DFT results

Formula; Case; Theory; Remark; Result
0.25 ML O(hcp)/Ru(0001)-(2×2); "surface Ru atom (bonded to 9 Ru, and to O of the adsorbate; 1.2 Å below the adsorbate-free surface's top heavy atom) beside intact adsorbed EtCOOH, coverage 0.99 per nm²"; PBEsol ΔSCF on r²SCAN+rVV10 geometries; its lab check passed, but had no case like this; "Ru 3d5/2 core-electron binding energy (CEBE) from EF on a scale anchored to one measured line 279.80 eV; Ru 3d5/2 CLS relative to the substrate component -0.19 eV"
clean RuAl(110); "surface Ru atom (bonded to 6 Al and 4 Ru, and to Cl of the adsorbate; level with the adsorbate-free surface's top heavy atom; one of 4 alike) beside reacted SiMeCl3 (split into CH3Si (on Al and Ru) and 3 × Cl (on Al and Ru)), coverage 1.00 per nm²"; RPBE ΔSCF on r²SCAN+rVV10 geometries; "its lab check passed, but had no case like this; its calibration, in a metal, may not carry over; other products may be lower"; Ru 3d5/2 core-electron binding energy (CEBE) from EF on a scale anchored to one measured line 278.62 eV